Simulation summary

DFT-r2SCAN predicts that a substitutional tantalum impurity at the titanium site in SrTiO<sub>3</sub> [No. 74] (1 out of 6) has a ΔE<sub>sub</sub> of 0.8 eV.
DFT (LDA) gives a substitutional magnesium impurity at the manganese site (site 2 of 2) in CaMn<sub>2</sub>SnO<sub>6</sub> [No. 146] (1 out of 8) (remark: doubtful: it includes the strain energy of another functional's geometry) a ΔE<sub>sub</sub> of -2.6 eV.
rVV10 gives Re substituting for In (site 2 of 2) in ε-InSe [P-6m2] (1 in 16) (remark: doubtful) a ΔE<sub>sub</sub> of 3.6 eV.
TM predicts that a substitutional iodine impurity at the selenium site (site 2 of 5) in Hf<sub>5</sub>S<sub>3</sub>Se<sub>5</sub>Te<sub>2</sub> [No. 156] (1 out of 15) (remark: doubtful: it includes the strain energy of another functional's geometry) has a ΔE<sub>sub</sub> of 0.5 eV.